Compound, Symmetry, System, Method, Remark, Formation energy [eV]
Rb2Mg2SbBi, P4mm, "neutral antisite antimony on the bismuth sublattice, supercell size: 24 atoms, reference: pure elements", DFT (LDA), -, -0.29
hexagonal cadmium(II) telluride, -, "neutral interstitial hydrogen, 36-atom host supercell, Te-rich regime", PBE+D3, doubtful, 1.84
Hf3Ti3N4O6, Amm2, "neutral antisite hafnium on the titanium sublattice (next to 2 N and 4 O), supercell size: 48 atoms, reference: pure elements", DFT (LDA), -, -0.89
RuIr, P-6m2, "neutral Ru vacancy, 36-atom cell, Ru-rich", MACE-MPA-0 (machine-learned potential), -, 2.02
InGaSeTe, -, "neutral In vacancy in a sheet, 36-atom cell, from the pure elements", PET-OMAD-S (machine-learned potential), -, 1.79
TiTaAl4, Amm2, "neutral interstitial hydrogen, supercell size: 36 atoms, reference: pure elements", DFT (r2SCAN), doubtful: it includes the strain energy of another functional's geometry, 0.44
WPtS3Te, P3m1, "neutral antisite platinum on the tungsten sublattice, supercell size: 24 atoms, reference: pure elements", rev-vdW-DF2, -, 2.27
B1 niobium(IV) carbide, -, "neutral carbon monovacancy, 32-atom host supercell, Nb-rich regime", DFT (PBE), -, -1.05
Ge3Si3N8, R3, "neutral nitrogen monovacancy (next to 3 Ge), supercell size: 28 atoms, reference: pure elements", MACE-MPA-0 (machine-learned potential), -, 1.68
HfTiGe2O8, Immm, "neutral Ge vacancy, 36-atom cell, from the pure elements", MACE-MPA-0 (machine-learned potential), -, 10.03
SrCaTi2O6, I-42m, "neutral antisite titanium on the calcium sublattice, supercell size: 40 atoms, reference: pure elements", MACE-MPA-0 (machine-learned potential), -, 2.40
molybdenum(IV) sulfide, -, "neutral molybdenum monovacancy in a sheet, 36-atom supercell at -2.4% equibiaxial in-plane strain, sulfur-rich environment", PET-OMat-S (machine-learned potential), -, 3.74
WMoCSi, P3m1, "neutral tungsten monovacancy, supercell size: 36 atoms, reference: pure elements", revTPSS, doubtful: it includes the strain energy of another functional's geometry, 3.49
In6GaSb7, R3m, "neutral antisite indium on the antimony sublattice (site 5 of 7), supercell size: 42 atoms, reference: pure elements", DFT (PBE), -, 1.27
columbium, I4/mmm, "neutral interstitial nitrogen, referenced to the elemental phases, 32 atoms per supercell, biaxial ε_∥ = +1.5% in (001)", DFT (PBEsol), -, -2.91
ScSb3Se4Te2, Cm, "neutral H interstitial, 30-atom cell, from the pure elements", MACE-MPA-0+D3(BJ) (machine-learned potential), -, 0.40